Computed values

perovskite-type BaZrO3 (film orientation: (111), biaxial strain: -2%, SG: P-1, axes: pseudocubic a ≤ b ≤ c, T: 0 K, single domain, constant strain) was studied in GGA-PBEsol (remark: not checked against measurements), where its minimum eigenvalue of the total (electronic + ionic) dielectric tensor equals 40.3, its middle eigenvalue of the static dielectric tensor equals 44.9 and its largest eigenvalue of the static dielectric tensor equals 49.6.
W at the (10-11)[1-210] symmetric tilt grain boundary in hcp Ru (1.52 solute atoms per nm²) was studied in RPBE (remark: the same calculation in r2SCAN missed its lab check), where its strongest-binding-site segregation energy, relative to the most stable site in bulk Ru (negative if bound) equals -0.19 eV.
An In atom (bonded to 2 C, and to 2 Ni of the surface) of intact adsorbed InMe3 on clean NiSi(010) surface (indexed in Pnma with b as the shortest axis) (surface coverage 0.89 nm⁻²) was studied in RPBE ΔSCF on r2SCAN+rVV10 geometries (remark: not checked against measurements; the thin slab distorts; the surface is metastable, as it has a lower form; partly dissociated, with a bond stretched by over 18%; at best metastable, as a reacted form is lower), where its core-level In 3d5/2 binding-energy shift (relative to In bonded to 3 C in gaseous InMe3, after adding the adsorbate-free surface's work function) equals -2.04 eV.
pyrrole adsorbed on amorphous SiO2 with 4.1 OH per nm² (molecular adsorption, coverage 0.69 nm⁻²) was studied in ωB97M-V//r2SCAN+rVV10 (remark: the same calculation in r2SCAN+rVV10 missed its lab check; one small patch, and a learned potential made the glass; the surface is metastable, as it has a lower form), where its adsorbate binding energy E_b (more negative = stronger binding) equals -0.76 eV.
Within transition-state theory on ωB97M-V//r2SCAN+rVV10, MoF6 adsorbed on non-crystalline HfO2 with 6.7 surface OH groups per square nanometer (simulation cell cross-section 1.19 nm²) (remark: not checked against measurements; includes a rearrangement of the surface; one patch of a glass that a learned potential made) is found to have an Arrhenius activation energy for molecular desorption (250 °C) of 2.52 eV, a log10(k_des/s⁻¹) for molecular desorption at 150 °C of -12.6, a log10(k_des/s⁻¹) for molecular desorption at 250 °C of -6.8, a log10(k_des/s⁻¹) for molecular desorption at 350 °C of -2.9 and a log10(k_des/s⁻¹) for molecular desorption at 450 °C of -0.2.
the gas-phase dissociative electron attachment e⁻ + GaMe2(OEt) → GaMe(OEt)⁻ + CH3 was studied in CCSD(T)//ωB97X-D3(BJ) (remark: not checked against measurements), where its 0 K thermochemical threshold energy equals 1.72 eV.
Within r2SCAN+rVV10, the reaction Hf-O + HCl → Hf-Cl + H-O of one molecule with one Hf-O bond in amorphous HfSiO4 (at one 2.11 Å bond picked as typical, with the attacked Hf bonded to 6 O, and the leaving O to 1 Si and 2 Hf at angles of 92° and 135° to the bond, with the molecule beside it, before it reacts) (remark: a learned potential made the glass) is found to have a Bader charge on the attacked Hf atom of 2.69 e, a partial charge (Bader) on the leaving O of -1.49 e, an atoms-in-molecules (AIM) net charge of the molecule's chlorine of -0.43 e and a q_Bader(transferred H) of 0.42 e.
A freestanding NW (wire axis ∥ [111], D = 2.11 nm) of cubic Mo in Im-3m, cubic (61-atom repeat unit, axial transport at 300 K) was studied in PBEsol on rescaled r2SCAN geometries (remark: not checked against measurements; the k-mesh may miscount a channel), where its Sharvin conductance equals 55.6 G₀, its Sharvin conductance per unit cross section G_Sh/A equals 1.25 ×10¹⁵ S/m², its ballistic conductance per unit area relative to bulk equals 0.967 and its electrical conductivity normalized to the bulk value for the same constant relaxation time equals 0.682.
a tetragonal P4mm KNbO3(001) ferroelectric capacitor with Al(001) electrodes under short-circuit boundary conditions (16 cation planes thick, ending in NbO2 below and KO above, fcc Al strained to fit the film, abrupt single-domain model) was studied in TASK on r2SCAN+rVV10 geometries (remark: not checked against measurements; an electrode reconstructed; sensitive to the k-mesh; carriers spilled into the film in r2SCAN+rVV10, so barriers and fields reflect a pinned band edge, not the interface), where its difference in electron barrier height averaged over both contacts (upward minus downward polarisation) equals -0.14 eV.
cubic AlRu in Pm-3m, cubic (under uniaxial compression along [100], all other stress components relaxed) was studied in r²SCAN (remark: the structure may change to another form before the highest stress; past the first instability in r2SCAN), where its stored elastic energy at 30% strain in compression equals 2039.4 meV per atom.
Within CCSD(T)//PBE0-D3(BJ), the gas-phase reaction [HfH4]2 → 2 HfH4 (remark: not checked against measurements) is found to have a heat of dissociation at 298 K of 163.9 kJ/mol.
Within PBEsol on HSE06 geometries, B on Mg's site in MgO in Fm-3m (charge 0, spin 1/2, about C3v symmetry, nucleus: Mg with 6 O at 2.05 to 2.38 Å, 3.89 Å from the atom with the most spin, mean of 3 alike) is found to have a C_Q(²⁵Mg) of 7.66 MHz and a spin density integrated over the atom's Voronoi cell of 0.009 electrons.
rock salt AlN with In on 8.33% of the cation sites (stress-free, one quasi-random Al44In4N48 cell) was studied in LDA (remark: the same calculation in r2SCAN+rVV10 missed its lab check), where its energy difference from the wurtzite phase, E − E_wurtzite equals 301.0 meV per formula unit.
A free-standing 1.22 nm thick (111) film of CoAl in Pm-3m (15 atomic layers, both faces Al-terminated, 300 K, current along [10-1], by projection on atomic spheres) was studied in GGA-PBEsol, where its ballistic conductance projected onto layer 1 from the top (Al), normalised to the total equals 2.1 %, its ballistic conductance projected onto layer 2 from the top (Co), normalised to the total equals 21.3 %, its ballistic conductance projected onto layer 3 from the top (Al), normalised to the total equals 0.9 %, its ballistic conductance projected onto layer 4 from the top (Co), normalised to the total equals 11.5 %, its ballistic conductance projected onto layer 5 from the top (Al), normalised to the total equals 0.4 % and its ballistic conductance projected onto layer 6 from the top (Co), normalised to the total equals 9.2 %.
Within r²SCAN, substitutional germanium on the nitrogen site in hexagonal GaN (spin state with total moment 1 μB for defect charge +4 and 2 μB for defect charge +3, metastable form of the defect at charge +4) (remark: it has rearranged away from the named sites; one charge is never the lowest (negative U); the same atoms are lower as another defect; the spin is unsure; a lower electronic state was found; one vibration describes it poorly; one charge would lose its carrier to a band; such values missed their lab check) is found to have a S_HR in charge state +4, from the geometry of charge state +3 of 26, a ħΩ (charge +4, +4/+3 configuration coordinate) of 18 meV, a S_HR in charge state +3, from the geometry of charge state +4 of 78, a ħΩ (charge +3, +4/+3 configuration coordinate) of 22 meV and a full width at half maximum of the emission band at 0 K for electron capture at charge +4 of 0.39 eV.
Within HSE, substitutional nickel on the silicon site in 3C-SiC (minimum-energy configuration at every charge state) (remark: not checked against measurements) is found to have a Fermi level above E_V at which the stable charge state changes between +1 and 0, for a hydrostatic volume change of -1.5% of 0.539 eV, a Fermi level above E_V at which the stable charge state changes between +1 and 0, for a hydrostatic volume change of +1.5% of 0.488 eV, a thermodynamic transition level +1/0 above the valence band edge for -2% biaxial strain on (001), in the most stable defect orientation of 0.562 eV and a thermodynamic transition level +1/0 above the valence band edge for +2% biaxial strain on (001), in the most stable defect orientation of 0.266 eV.
Within RPBE//rev-vdW-DF2, the reaction CH3C(CH3)NC(CH3)(O)O* → CH3C(CH3)NC(CH3)O* + O* on Cu(111) is found to have an activation energy from the adsorbed reactant of 0.21 eV.
Within transition-state theory with Eckart tunneling on ωB97M-V//ωB97X-D3(BJ), the gas-phase proton-transfer reaction SiH3CH3 + HCl → SiH3Cl + CH4 (remark: this method missed its lab check on rates) is found to have a base-10 logarithm of the high-pressure-limit probability of reaction per collision at 100 °C of -27.4, a base-10 logarithm of the high-pressure-limit probability of reaction per collision at 200 °C of -22.3, a base-10 logarithm of the high-pressure-limit probability of reaction per collision at 300 °C of -19.1 and a base-10 logarithm of the high-pressure-limit probability of reaction per collision at 400 °C of -16.7.
Within optB88-vdW//r2SCAN+rVV10, the reaction [C4H9O3P]H* + MoF6 → [C4H9O3P]MoF5* + HF at a full inhibitor layer of butylphosphonic acid (bound by BuPO3H2 → PC4H10O3* + ½ H2; 5.6 per nm²) on bare TiN(100) (1.78 nm² cell) (remark: not checked against measurements; from a constrained structure, not a true saddle; its electronic state is in doubt) is found to have an apparent barrier (transition state vs. separated reactants) of 3.28 eV.
Within harmonic transition-state theory on RPBE//rev-vdW-DF2, CH3CO* → CH3* + CO* on Pt(111) is found to have a log10(k_f/s⁻¹) at 200 °C of -0.5, a log10(k_f/s⁻¹) at 300 °C of 1.9, a log10(k_f/s⁻¹) at 400 °C of 3.6 and a log10 of the backward rate constant in site⁻¹ s⁻¹ at 300 °C and unit coverages of -4.3.
Within ωB97M-V/SMD//B3LYP-D4 with 12 explicit outer waters, the aqueous half-reaction [Sb(OH)6]⁻ + 2 H⁺ + 2 e⁻ ⇌ [Sb(OH)4]⁻ + 2 H2O (remark: the method's mean absolute error on like measurements is 0.19 V) is found to have a standard reduction potential vs. SHE of 0.29 V.
an N vacancy with added F near the interface of SiO2 on the polar faces of GaN (1.3 Å deep in GaN, interface 1, Ga-face (0001) GaN/SiO2) was studied in r²SCAN (remark: one site in one model; the defect moves or rebonds away from this site; includes a wider rearrangement of the stack; not checked against measurements), where its binding energy of F relative to a free F atom (positive if bound), charge state 0 before and after binding equals 4.67 eV and its binding energy with respect to free atomic fluorine for a Fermi level at the GaN conduction-band edge (positive means favourable) equals 4.67 eV.
Within HSE06 ΔSCF on r2SCAN+rVV10 geometries, a Si atom (in Cl5Si2; bonded to 2 Cl and Si, and to O of the surface) of reacted Si2Cl6 (split into Cl5Si2 (on O and Zn) and Cl (on Ga)) on bare amorphous InGaZnO4 (coverage 0.86 per nm²) (remark: not checked against measurements; one small patch, and a learned potential made the glass; other products may be lower) is found to have a Si 2p3/2 CLS vs. the Si site with 3 Cl and one Si as bonded neighbors in gas-phase Si2Cl6 of -0.89 eV.
Within r²SCAN, a Zn atom (bonded to 4 O; 3.54 Å from the defect) at an O vacancy (charge 0; the missing O was bonded to 2 In and 2 Zn; nearest metals Zn at 1.7 Å, In at 2.0 Å, Zn at 2.3 Å, In at 2.5 Å and In at 3.2 Å) in a-InGaZnO (In:Ga:Zn = 3:1:2) (remark: such values missed their lab check; a learned potential made the glass; it may ionize in a larger cell) is found to have a nuclear quadrupole coupling constant C_Q of ⁶⁷Zn of 20.8 MHz and an electric-field-gradient (EFG) asymmetry η of 0.60.
CH3C* → CH3* + C* on the Si-terminated C49-TiSi2(021) surface (a < c < b) was studied in RPBE//rev-vdW-DF2 (remark: not checked against measurements), where its ΔE of reaction with adsorbates at infinite separation equals -0.23 eV.
Interstitial tantalum in Si-I (charge +2, spin 3/2, about Td symmetry, nucleus: Si with 4 Si at 2.35 to 2.44 Å and 1 Ta at 2.79 Å, 2.79 Å from the atom with the most spin, mean of 6 alike) was studied in PBEsol on HSE06 geometries (remark: sensitive to the k-mesh), where its spin density integrated over the atom's Voronoi cell equals 0.100 electrons.
Within transition-state theory on HSE06-D3(BJ)//r2SCAN+rVV10, the reaction N-[C3H7Cl2Si]* + MoCl5 → N-MoCl4* + [C3H7Cl2Si]Cl at a full inhibitor layer of trichloro(propyl)silane (bound by Si(nPr)Cl3 + H* → SiC3H7Cl2* + HCl; 2.6 per nm²) on amorphous Si3N4 with 4.3 NH2 and 4.3 NH per nm² (1.16 nm² cell, gas at 10 Pa) (remark: not checked against measurements; from a constrained structure, not a true saddle; its edge-sharing tetrahedra may be unusually reactive; its electronic state is in doubt; one patch of a glass that a learned potential made; the slab has a lower form; with estimated vibrations) is found to have a log10 of the surface reaction rate constant relative to the adsorbed state, k in s⁻¹, T = 400 °C of -15.2.
The initial uptake of bis(ethylcyclopentadienyl)ruthenium after the inhibitor dichlorodimethylsilane (100 Pa; a layer with a one-molecule gap in each cell wherever it stays) on bare (100)-oriented TiN relative to amorphous Si3N4 with surface group densities of 4.3 nm⁻² for NH2 and 4.3 nm⁻² for NH (precursor pressure of 10 Pa) was studied in transition-state theory on rev-vdW-DF2//r2SCAN+rVV10 (no better than guessing on published processes) (remark: this method missed its lab check on sticking probabilities; first steps on ideal surfaces, not a film's selectivity; one patch of a glass that a learned potential made; the limits are for a further step that takes 1 s or no time; the slab has a lower form; this approach missed its lab check on selectivity; uptake on TiN(100) may be too high), where its lower limit of log10 of the uptake rate on TiN(100) over that on Si3N4 at 150 °C equals 18.1, its lower limit of log10 of the uptake rate on TiN(100) over that on Si3N4 at 250 °C equals 14.7, its lower limit of log10 of the uptake rate on TiN(100) over that on Si3N4 at 350 °C equals 12.5, its upper limit of the common logarithm of the ratio of the uptake rate on the (100) surface of TiN to that on Si3N4 at 150 °C equals 21.9, its upper limit of the common logarithm of the ratio of the uptake rate on the (100) surface of TiN to that on Si3N4 at 250 °C equals 17.8 and its upper limit of the common logarithm of the ratio of the uptake rate on the (100) surface of TiN to that on Si3N4 at 350 °C equals 15.1.
the gas-phase reaction Co(acac)3 + H2O → Co(OH)(acac)2 + Hacac (acac: acetylacetonato) was studied in PBE0-D3(BJ)//ωB97M-V (remark: not checked against measurements; the products need a change of spin; the barrier from the reactants' complex may be much higher), where its ΔH‡ (298 K), one step, relative to separated reactants equals 108.0 kJ/mol.
orthorhombic Cu5Cs2Se4 in Cmcm, orthorhombic (at the r2SCAN equilibrium geometry, lattice constants ordered a < c < b) was studied in LAK, where its areal ballistic conductance for transport normal to the (001) plane equals 0.0546 ×10¹⁵ S/m², its areal ballistic conductance for transport normal to the (100) plane equals 0.265 ×10¹⁵ S/m², its areal ballistic conductance for transport normal to the (010) plane equals 0.0254 ×10¹⁵ S/m², its areal ballistic conductance for transport normal to the (110) plane equals 0.260 ×10¹⁵ S/m², its areal ballistic conductance for transport normal to the (101) plane equals 0.257 ×10¹⁵ S/m² and its areal ballistic conductance for transport normal to the (011) plane equals 0.0487 ×10¹⁵ S/m².
the ligand redistribution WF6(g) + SiH2I2(g) → WF5I(g) + SiH2FI(g) was studied in transition-state theory with Eckart tunneling on r2SCAN-D4//ωB97X-D3(BJ) (remark: not checked against measurements), where its log10 of the bimolecular rate constant in cm³/(molecule·s) at 100 °C (high-pressure limit) equals -32.2, its log10 of the bimolecular rate constant in cm³/(molecule·s) at 200 °C (high-pressure limit) equals -28.6, its log10 of the bimolecular rate constant in cm³/(molecule·s) at 300 °C (high-pressure limit) equals -26.2 and its log10 of the bimolecular rate constant in cm³/(molecule·s) at 400 °C (high-pressure limit) equals -24.5.
one F atom on free-standing monolayer 1H-MoS2 with O in place of one S of the upper face (at the maximum of the minimum-energy path through the sheet) was studied in r2SCAN+rVV10, where its height above the sheet's mid-plane equals -1.55 Å, its q_Bader(F) equals -0.73 e, its magnetic moment in the PAW sphere of F equals 0.08 μB, its minimum interatomic distance d_min between guest fluorine and the sheet's sulfur equals 2.23 Å, its minimum interatomic distance d_min between guest fluorine and the sheet's molybdenum equals 2.31 Å and its displacement of the most displaced sheet atom equals 0.47 Å.